Computed values

Crystal  Symmetry  System  Method  Remark  Result
Hf2SSe2Te  #6  freestanding sheet, 2L  rev-vdW-DF2  doubtful  mean density of states in a window of roughly ±0.2 eV centred on E_F 0.091 states/eV per atom
Ru-Co compound RuCo4  #12  (001) surface, t_film = 5.3 Å  r²SCAN  -  mean density of states in a window of roughly ±0.2 eV centred on E_F 1.003 states/eV per atom; near-E_F spin polarization -45.19 %; maximum atom-resolved spin moment 2.023 μ_B
Au3In  -  (100) film, about 7 Å thick, with Cd for the outermost Au  r²SCAN  doubtful  mean density of states in a window of roughly ±0.2 eV centred on E_F 0.233 states/eV per atom
(100)-oriented MoO4Si surface  #65  t_film = 9.5 Å  GGA-PBE  -  mean density of states in a window of roughly ±0.2 eV centred on E_F 0.214 states/eV per atom